Calculated properties

Q: What does r²SCAN give for ordered PbS0.25Se0.25Te0.5 [Imma]?
A: The longest S–X distance (X = first-shell neighbor) is 3.049 Å.

Q: What does GGA-PBEsol give for Sn5SSe4 [C2/m] (at 6 GPa)?
A: The longest S–X distance (X = first-shell neighbor) is 2.814 Å and the change in cell volume is -8.411 %.

Task: estimate the r²SCAN+D3(BJ) result for C18H14N2S4 [P21/c] (+1% biaxial strain in the (100) plane).
Answer: longest S–X distance (X = first-shell neighbor) 1.743 Å

Task: estimate the HSE result for HfSrBaS4 [Cmmm] (-0.5% biaxial strain parallel to (001)).
Answer: longest S–X distance (X = first-shell neighbor) 2.561 Å and strain perpendicular to the (001) plane 0.427 %

Task: estimate the r²SCAN+D3(BJ) result for C28H26N4S4 [P-1] (at 3 GPa).
Answer: longest S–X distance (X = first-shell neighbor) 1.747 Å and change in cell volume -14.52 %

Q: What does r²SCAN+rVV10 give for OsS2Br12 [C2/m] (at 1 GPa)?
A: The longest S–X distance (X = first-shell neighbor) is 2.266 Å and the change in cell volume is -6.672 %.

Q: What does r²SCAN+D3(BJ) give for C18H14O2S2 [P-1] (at 1 GPa)?
A: The longest S–X distance (X = first-shell neighbor) is 1.732 Å and the change in cell volume is -6.360 %.

Q: What does HSE give for ordered Mg0.5Zn0.5S [Pmc2_1] (uniaxial [010] strain of -1.2%)?
A: The longest S–X distance (X = first-shell neighbor) is 2.450 Å and the average Poisson strain is 0.392 %.

Q: What does HSE give for SnAg2S2Te [Cmc2_1]?
A: The longest S–X distance (X = first-shell neighbor) is 2.580 Å.

Task: estimate the HSE result for Pb2Sn2HgS5 [Cm] (+0.5% biaxial strain in the (001) plane).
Answer: longest S–X distance (X = first-shell neighbor) 3.167 Å and strain perpendicular to the (001) plane -0.394 %

Task: estimate the r²SCAN+D3(BJ) result for C6Cl4S4 [P21/c] (-1.2% uniaxial strain along [001]).
Answer: longest S–X distance (X = first-shell neighbor) 1.759 Å and average Poisson strain -0.045 %

Q: What does r²SCAN give for ordered In0.5Ga0.5S0.5Se0.5 [Pmn2_1] (-1% biaxial strain parallel to (001))?
A: The longest S–X distance (X = first-shell neighbor) is 2.556 Å and the strain perpendicular to the (001) plane is 0.348 %.

Task: estimate the HSE result for ordered Mg0.4Zn0.6S [Imm2] (uniaxial [010] strain of -0.5%).
Answer: longest S–X distance (X = first-shell neighbor) 2.442 Å and average Poisson strain 0.159 %

Q: What does r²SCAN give for ordered Cu2Zn0.5Cd0.5SiS2Se2 [P1] (uniaxial [010] strain of -1%)?
A: The longest S–X distance (X = first-shell neighbor) is 2.541 Å and the average Poisson strain is 0.302 %.

Task: estimate the HSE06+D3 result for SO2 [Aea2] (at 0.5 GPa).
Answer: longest S–X distance (X = first-shell neighbor) 1.423 Å and change in cell volume -5.859 %

Task: estimate the rVV10 result for C32H22CuN8O4S4 [P1] (at 4 GPa).
Answer: longest S–X distance (X = first-shell neighbor) 1.734 Å and change in cell volume -14.62 %

Task: estimate the GGA-PBEsol result for Pb5SO8 [P2_1/c] (+1% biaxial strain parallel to (001)).
Answer: longest S–X distance (X = first-shell neighbor) 1.501 Å and strain perpendicular to the (001) plane -0.823 %

Q: What does r²SCAN give for pavonite (Bi3AgS5) (+1.5% biaxial strain parallel to (100))?
A: The longest S–X distance (X = first-shell neighbor) is 3.040 Å and the strain perpendicular to the (100) plane is -1.622 %.

Q: What does HSE06+D3 give for C20H8S2 [P2_1/c] (at 4 GPa)?
A: The longest S–X distance (X = first-shell neighbor) is 1.750 Å and the change in cell volume is -17.06 %.

Q: What does r²SCAN+D3(BJ) give for C24H12Cl4N4O2S8 [P-1] (at 3 GPa)?
A: The longest S–X distance (X = first-shell neighbor) is 1.740 Å and the change in cell volume is -11.94 %.

Task: estimate the r²SCAN+D3(BJ) result for HfZr2S3Te3 [Cm] (-1.2% biaxial strain in the (001) plane).
Answer: longest S–X distance (X = first-shell neighbor) 2.589 Å and strain perpendicular to the (001) plane 0.659 %

Q: What does rVV10 give for silicon(II) sulfide (SiS) [Cmc2_1] (uniaxial [100] strain of +2.25%)?
A: The longest S–X distance (X = first-shell neighbor) is 2.195 Å and the average Poisson strain is -0.689 %.

Task: estimate the r²SCAN result for ZnCu2GeSTe3 [Amm2] (at 1.5 GPa).
Answer: longest S–X distance (X = first-shell neighbor) 2.416 Å and change in cell volume -2.419 %

Q: What does HSE give for Y3InS6 [Cmc21]?
A: The longest S–X distance (X = first-shell neighbor) is 2.909 Å.